First-principles data

At the r²SCAN+SOC level, a tetragonal HfPtPdCu(100) slab [I$\bar{4}$m2] (9.9 Å slab) shows a surface energy γ of 2.3 J m-2. At the HSE06 level, an orthorhombic In$_{3}$Ga$_{2}$PSb$_{4}$(100) slab [Imm2] (6.6 Å slab) (remark: doubtful: it includes the strain energy of another functional's geometry) shows a surface energy γ of 0.5 J m-2. According to PBEsol, an orthorhombic Sr$_{5}$Ca(010) slab [Pmmn] (18.7 Å slab) has a surface energy γ of 0.5 J m-2. According to rMS-RPBEl, a tetragonal Pb$_{5}$SSe$_{3}$Te(100) slab [I4mm] (8.7 Å slab) (remark: doubtful: it includes the strain energy of another functional's geometry) has a surface energy γ of 0.1 J m-2. According to r2SCAN, a monoclinic LaSe$_{2}$(001) slab [P2$_{1}$/c] (8.4 Å slab) has a surface energy γ of 0.7 J m-2. At the optB86b-vdW level, a trigonal NaLi$_{2}$LaP$_{2}$(11$\bar{2}$0) slab [P$\bar{3}$m1] (10.7 Å slab) (remark: doubtful: it includes the strain energy of another functional's geometry) shows a surface energy γ of 1.1 J m-2. At the r2SCAN level, a hexagonal ScPtNiGa(11$\bar{2}$0) slab [P$\bar{6}$m2] (6.2 Å slab) shows a surface energy γ of 1.6 J m-2. At the HSE06 level, a cubic K$_{2}$GeF$_{6}$(110) slab (5.8 Å slab) shows a surface energy γ of 0.1 J m-2. At the PBEsol level, the (10-11) surface of Co3Ga2Al2 [R-3m] (10.2 Å film) shows a surface energy γ of 2.1 J m-2. At the SevenNet-0 (machine-learned potential) level, the (100) surface of YZn2Ga2 [P4/nmm] (4.1 Å film) shows a surface energy γ of 0.9 J m-2. According to HISS, a tetragonal MgVRu$_{2}$(110) slab [P4/mmm] (6.3 Å slab) (remark: doubtful: it includes the strain energy of another functional's geometry) has a surface energy γ of 2.7 J m-2. According to PBEsol, a tetragonal Ba$_{2}$Cd(110) slab [I4/mmm] (14.8 Å slab) has a surface energy γ of 0.4 J m-2.